Calculated properties

formula  symmetry  system  method  remark  result
La4Ni3CO7  C2  middle pair  DFT-r2SCAN  doubtful: the reference from which the result counts may be unsound  interaction energy of the pair (negative for attraction) -0.021 eV
Ta3MoN4  P2/m, monoclinic  -  DFT-r2SCAN  -  density of states within about 0.2 eV of the Fermi level 0.353 states/eV per atom; shear modulus (Hill average) 206.2 GPa; Young's modulus (Hill average) 517.6 GPa; Poisson's ratio (Hill average) 0.255; longitudinal speed of sound in a polycrystal 6.773 km/s; transverse speed of sound in a polycrystal 3.884 km/s
magnesium orthosilicate (Mg2SiO4)  Fd-3m, cubic  Br at the O position, sublattice concentration 1/32  DD-RSH-CAM  -  calculated gap between filled and empty levels 4.343 eV; net spin moment of the cell 1 μB; largest spin moment on one atom 0.122 μB
Hf3S3Se2Te  -  neutral missing Hf atom (next to 5 S and 1 Se) in a sheet, cell size N_atoms = 27  DFT-PBEsol  -  calculated widest gap near the Fermi level 0.701 eV; calculated gap between filled and empty levels 0.701 eV